DFT results

* ordered Ta0.5Nb0.5Co3Al2 (#139), -0.75% biaxial strain parallel to (001): r2SCAN+rVV10 density of states within about 0.4 eV of the Fermi level 0.474 states/eV per atom, energy relative to the unstrained cell 1.769 meV/atom, mean in-plane stress, positive in tension -2.986 GPa
* SeF4 (#4), pressure: 0.5 GPa: HSE06+D3(BJ) (remark: doubtful: it relaxed to a cell whose proportions differ from the given one's by over 8%; without LO-TO splitting) highest zone-center phonon 754 cm⁻¹
* Ca3Cd2Cu2As4 (calcium cadmium copper arsenide) (#164), -2.25% biaxial strain parallel to (11-20): GAM lowest optical phonon at the zone centre (negative if imaginary) 44.51 cm⁻¹
* TiNiSi2 (titanium nickel silicide) (#31): rSCAN (remark: doubtful: it includes the strain energy of another functional's geometry) formation energy -0.5 eV per atom
* ordered Sr0.5Ba0.5TiN2 (#99): PBEsol on HSE06 bands with spin–orbit coupling electron mobility at 300 K (mean over directions) 133.9 cm²/(V s), electron mobility at 300 K (in the basal plane) 200.9 cm²/(V s), electron mobility at 300 K (along c) 0.033 cm²/(V s)
* AlClIBr (#1): vdW-DF3-opt1 volume 28 Å³ per atom
* AgHg2AlS4 (silver mercury aluminum sulfide) (#121): PET-OMat-S+D3(BJ) (machine-learned potential) (remark: without LO-TO splitting) highest zone-center phonon 425 cm⁻¹
* intermetallic Ru2PtAl3 (#65), pressure: 3 GPa: HSE03 volume 13 Å³ per atom
* Ta2VCN2 (#40): r2SCAN+rVV10 density of states within about 0.4 eV of the Fermi level 0.278 states/eV per atom
* Ti3ZnB4 (titanium zinc boride) (#47): PET-OMAD-S (machine-learned potential) shear modulus (Hill average) 157.9 GPa, Young's modulus (Hill average) 369.3 GPa, Poisson's ratio (Hill average) 0.169, longitudinal speed of sound in a polycrystal 8.679 km/s, transverse speed of sound in a polycrystal 5.476 km/s, elastic Debye temperature 834.4 K
* ordered Ba0.25Sr0.75AgIn (#6): GGA-PBEsol (remark: without LO-TO splitting) highest zone-center phonon 139 cm⁻¹
* intermetallic VPtGa (#189): HSE density of states within about 0.2 eV of the Fermi level 0.337 states/eV per atom, spin polarisation near the Fermi level 31.38 %, largest spin moment on one atom 2.040 μB
* B-V2O5, strained +1.5% in shear between [001] and [010]: r²SCAN static dielectric constant 86; vs experiment: unstrained V2O5 (Pmmn): static permittivity = 13.84
* LiSeS7 (#8): HSE06+D3(BJ) density of states within about 0.2 eV of the Fermi level 0.214 states/eV per atom
* Al5N2P2As (#44): r2SCAN+D4 calculated smallest direct gap 2.114 eV
* CaPdTe (P-6m2), on the lattice of SrPdTe: rev-vdW-DF2 density of states within about 0.2 eV of the Fermi level 0.239 states/eV per atom, mean Fermi velocity 4.021 10⁵ m/s